When a Cl_O-C_Al pair in α-alumina in R3̄c (most stable configuration of each charge state) is calculated with HSE06 hybrid DFT (remark: the supercell may bias an open shell's anisotropy; not checked against measurements), the lowest eigenvalue of the elastic dipole tensor in charge state +1, with the Fermi level at the VBM (positive for lattice expansion) is 8.4 eV, the intermediate principal component of the defect elastic dipole in charge state +1, Fermi energy at the valence-band maximum, positive for a defect that expands the host is 20.4 eV and the highest principal component of the elastic dipole tensor, P_max (charge state +1, Fermi level at the valence band maximum, positive for expansion of the host) is 22.3 eV.
We ran r2SCAN meta-GGA on a Sr_Hf-Si_Hf pair in baddeleyite-type hafnium oxide (most stable configuration of each charge state) (remark: not checked against measurements) and found that its lowest eigenvalue of the elastic dipole tensor in charge state -2, with the Fermi level at the VBM (positive for lattice expansion) is 0.9 eV, its intermediate principal component of the defect elastic dipole in charge state -2, Fermi energy at the valence-band maximum, positive for a defect that expands the host is 20.1 eV and its highest principal component of the elastic dipole tensor, P_max (charge state -2, Fermi level at the valence band maximum, positive for expansion of the host) is 26.5 eV.